Compound; Symmetry; System; Theory; Remark; Result; observed
HfSnS4; P2/m; ultrathin sheet, 1L; r2SCAN+rVV10; -; ionization energy 6.92 eV; -
lithium thiogallate; P-3m1; substitutional bromine impurity at the sulfur site (BrS), sublattice concentration 1/18; DFT-PBE; -; substitution energy 0.22 eV; -
Hf2Ti2NbC5; Imm2; -; DFT-PBE; -; density of states within about 0.4 eV of the Fermi level 0.223 states/eV per atom; -
sapphire (alumina); -; (0001) facet, slab thickness = 8.7 Å; HSE06@PBE; -; ionization energy 7.99 eV; -
(111) iron surface; Fm-3m; slab thickness = 15.7 Å; MACE-MPA-0 (machine-learned potential); -; surface energy 2.41 J/m2; Fe (Im-3m): mean surface energy = 2.17 J/m²
B4AlSb5; Cm; neutral Sb vacancy (next to 3 B), 30-atom cell; DFT-r2SCAN; -; computed gap between filled and empty levels 0.000 eV; -
iron(III) bromide; R-3; neutral missing iron atom (VFe), 32-atom supercell; rev-vdW-DF2; -; "net spin moment of the cell 7.999 μB; largest spin moment on one atom 3.581 μB"; -
(11-20) ordered Hg0.4Mg0.6S0.8Se0.2 surface; R3m; slab thickness = 4.1 Å; PET-OMat-S (machine-learned potential); -; surface energy 0.28 J/m2; -
ordered AlP0.5Sb0.375As0.125; R3m; -; DFT-PBEsol; -; "hole mass (harmonic mean over directions) 0.233 m_e; energy of mixing from Al2PAs and Al2PSb in the R3m structure 8.111 meV/atom"; -
ordered In0.2Al0.8P0.5Sb0.5; Cm; -; DFT-PBEsol; -; computed band gap 0.39 eV; -
ordered AlSe0.5S0.5; P-3m1; ultrathin sheet, 1L; PBE+D3(BJ); doubtful; ionization energy 6.00 eV; -
Ti2AlN; P6_3/mmc; neutral hydrogen interstitial (H_i), 32-atom supercell; DFT-PBE; -; largest shift of a host atom 0.083 Å; -
indium monotelluride; -; ultrathin sheet; HSE06+D3(BJ); -; electron affinity 3.41 eV; -
Si5C3; P-43m; -; DFT-PBEsol; -; "density 2.934 g/cm³; mean distance to the nearest neighbour 1.986 Å; lattice constant a 4.640 Å; mean distance from Si to its 4 nearest neighbours 2.047 Å; mean distance from C to its 4 nearest neighbours 1.959 Å"; -
orthorhombic osmium diboride; Pmmn; -; DFT-PBEsol; -; density of states within about 0.2 eV of the Fermi level 0.203 states/eV per atom; -
(11-20) ordered Mg0.5Zn0.5O surface; P3m1; slab thickness = 6.6 Å; HSE06@PBE; -; electron affinity 3.43 eV; -